Simulation summary

RPBE on r²SCAN+rVV10 geometries predicts that a shorted metal-ferroelectric-metal structure of Pca2_1 Hf0.5Zr0.5O2(001) with W(110) as top and bottom electrodes (8 cation planes thick, ordered alloy, bcc W strained to fit the film, abrupt single-domain model, polarization counted from cubic fluorite, with Ta in place of all the outermost cations and 1/2 O added for each outermost cation at its top interface, polarized toward the top interface) (remark: not checked against measurements) has an out-of-plane electric field in the film (negative if it opposes the polarization) of -1.9 MV/cm.